moncheite (PtTe2), Re_Pt defect, 1 in 9 by DFT (PBEsol) -> average DOS within approximately ±0.4 eV of the Fermi level 0.430 states/eV per atom
Ti2TaSi4Ge2 (space group C2) by WC -> average DOS within approximately ±0.4 eV of the Fermi level 0.329 states/eV per atom
C15 NbCr2, Ir_Cr defect, 1 in 16 by vdW-DF-cx -> average DOS within approximately ±0.4 eV of the Fermi level 1.204 states/eV per atom
Pt2Ni12Ge7 (space group P-6), In substituting for Ge (site 1 of 3), 1 in 14 by r2SCAN meta-GGA -> average DOS within approximately ±0.4 eV of the Fermi level 0.486 states/eV per atom
CrSnO2 (space group P6_3/mmc), Cu_Cr defect, 1 in 8 by r2SCAN meta-GGA (remark: doubtful: the run may have ended in a false, metastable or unconverged electronic or spin state) -> average DOS within approximately ±0.4 eV of the Fermi level 0.187 states/eV per atom, near-EF spin polarization -19.82 %, M_tot per cell 21.69 μ_B
TiRu2Pt2Al3 (space group P4mm) by AM05 -> average DOS within approximately ±0.4 eV of the Fermi level 0.361 states/eV per atom
ZrTiV3Ir (space group R3m) by optB88-vdW -> average DOS within approximately ±0.4 eV of the Fermi level 0.884 states/eV per atom
Mg4La2PtCu (space group Amm2), Co_Cu defect, 1 in 4 by optB88-vdW -> average DOS within approximately ±0.4 eV of the Fermi level 0.602 states/eV per atom
Ti6CoGa2 (space group P-62m), V_Ti (q = 0) defect (13-fold site), 27-atom cell by DFT (PBEsol) -> average DOS within approximately ±0.4 eV of the Fermi level 1.116 states/eV per atom
BaCu3O4 (space group Cmmm), Bi_Cu defect (site 1 of 2), 16.7% Bi by DFT (PBEsol) -> average DOS within approximately ±0.4 eV of the Fermi level 0.306 states/eV per atom, near-EF spin polarization -15.86 %, M_tot per cell 1.766 μ_B, maximum spin magnetic moment on a single atom 0.343 μ_B
WAl4 (space group Cm) by MGGAC -> average DOS within approximately ±0.4 eV of the Fermi level 0.270 states/eV per atom
Pt5PdTe9S3 (space group Cm) by rev-vdW-DF2 -> average DOS within approximately ±0.4 eV of the Fermi level 0.364 states/eV per atom, energy of mixing ΔE_mix (reference states: Pt5PdS12 and Pt5PdTe12, both in space group C2/m) 38.51 meV/atom